LAK predicts that MgTiIrZn (F-43m) has a density of states within about 0.4 eV of the Fermi level of 0.597 states/eV per atom.
optB88-vdW predicts that CuAl2-type Cr2B has a density of states within about 0.4 eV of the Fermi level of 0.849 states/eV per atom.
DFT-r2SCAN gives HfZrNi2Au2Al2 (P3m1) (m/n superlattice, m = 1, n = 1) a density of states within about 0.4 eV of the Fermi level of 0.436 states/eV per atom.
DFT-PBEsol gives HfPtCo2Ni2 (Imm2) (m/n superlattice, m = 3, n = 3) a density of states within about 0.4 eV of the Fermi level of 1.217 states/eV per atom, a spin polarisation near the Fermi level of -45.74 % and a largest spin moment on one atom of 1.411 μB.
DFT-r2SCAN gives Ba2Ca2Mg3Cd (Cmm2) (m/n superlattice, m = 2, n = 2) a density of states within about 0.4 eV of the Fermi level of 0.847 states/eV per atom.
DFT-r2SCAN predicts that CoRhIn4 (Pmmm) (m/n superlattice, m = 2, n = 2) has a density of states within about 0.4 eV of the Fermi level of 0.553 states/eV per atom.
DFT (LDA) gives Hf4ZnSn (P4/nmm) (2 + 2 superlattice) a density of states within about 0.4 eV of the Fermi level of 0.691 states/eV per atom.
WC predicts that NbMoNi6 (P-3m1) (2 + 2 superlattice) has a density of states within about 0.4 eV of the Fermi level of 0.813 states/eV per atom.
SCAN gives Zr4CuP (P4/mcc) a density of states within about 0.4 eV of the Fermi level of 0.857 states/eV per atom.
HISS predicts that BaSrMg2Co2Ga4 (P4/mmm) (1 + 1 superlattice) has a density of states within about 0.4 eV of the Fermi level of 0.469 states/eV per atom.
DFT-PBEsol predicts that Ag2CuNi (Cmm2) (m/n superlattice, m = 2, n = 2) has a density of states within about 0.4 eV of the Fermi level of 0.663 states/eV per atom.
SCAN+rVV10 predicts that PdAu2Se (Cmcm) has a density of states within about 0.4 eV of the Fermi level of 0.361 states/eV per atom.
OFR2 gives Ca2AgO3 (C2/m) a density of states within about 0.4 eV of the Fermi level of 0.200 states/eV per atom.
WC predicts that ScCoZn (Imma) has a density of states within about 0.4 eV of the Fermi level of 0.875 states/eV per atom.
DFT-PBEsol predicts that Mo2RhCo (Pmmn) has a density of states within about 0.4 eV of the Fermi level of 0.931 states/eV per atom.
DFT-HSE06 predicts that MgCdTeSe (Cm) (4 + 4 superlattice) has a density of states within about 0.4 eV of the Fermi level of 0.043 states/eV per atom.